Calculations on ordered Hf$_{0.5}$Ti$_{0.5}$Al (Cmmm, no. 65) with PBEsol yield a DOS within ~0.4 eV of E$_F$ of 0.815 states/eV per atom.

Calculations on Ge$_3$La$_2$S$_6$ (R3m, no. 160) with r2SCAN+rVV10 yield a DOS within ~0.4 eV of E$_F$ of 0.259 states/eV per atom.

With r2SCAN+rVV10, we obtain for Nb$_2$Ni$_4$Al$_3$Ge$_3$ (I4/mmm, no. 139) (pressurized to 5 GPa) a DOS within ~0.4 eV of E$_F$ of 0.308 states/eV per atom.

With rev-vdW-DF2, we obtain for TaMoSi4C6 (P3m1) a DOS within ~0.4 eV of E$_F$ of 0.325 states/eV per atom.

With r2SCAN+D3(BJ), we obtain for Mo$_3$HfS$_7$Te (P3m1, no. 156) a DOS within ~0.4 eV of E$_F$ of 0.135 states/eV per atom.

Calculations on nickel germanide (NiGe) (Pm$\bar{3}$m, no. 221) with LDA yield a DOS within ~0.4 eV of E$_F$ of 0.482 states/eV per atom.

With r²SCAN, we obtain for BaPdGe$_3$ (Fmm2, no. 42) a DOS within ~0.4 eV of E$_F$ of 0.336 states/eV per atom and a highest Γ-point phonon frequency of the simulation cell of 207.6 cm^-1.

With BEEF-vdW, we obtain for Sc$_8$Zr$_2$ZnHg (I4/mmm, no. 139) a DOS within ~0.4 eV of E$_F$ of 1.435 states/eV per atom.